Calculated properties

| formula | symmetry | system | functional | result |
|---|---|---|---|---|
| MgSe4V2 | C2/m | (010) facet, 5.1 Å film | r2SCAN | electron work function 4.88 eV |
| Ga4NPAs2 | I-42m | (100) surface, 5.3 Å film | r2SCAN | valence band maximum below the vacuum level 5.07 eV |
| Ir3Mn | Pm-3m | - | MACE-MPA-0 (machine-learned potential) | formation enthalpy -0.20 eV per atom |
| CuLaRhZn | R3m | - | MACE-MPA-0 (machine-learned potential) | formation enthalpy -0.46 eV per atom |